Simulation summary

compound  space group  method  result  lab value
β-CdP$_{2}$  -  r2SCAN meta-GGA  dominant Raman mode frequency 90 cm⁻¹; Raman peak area percent (strongest line) 14; Raman efficiency (strongest line) 390 ×10⁻⁹ per cm per sr; total Raman scattering efficiency 2700 ×10⁻⁹ per cm per sr; average electronic permittivity ε$_{el}$ 8.88  CdP2 (tetragonal): electronic permittivity = 7.7 (single crystal, along c, 300 K, infrared reflectivity oscillator fit)
Sr$_{2}$NF  Fd-3m  r2SCAN meta-GGA  constant-volume specific heat capacity at 298 K 0.438 kJ/(kg K)  -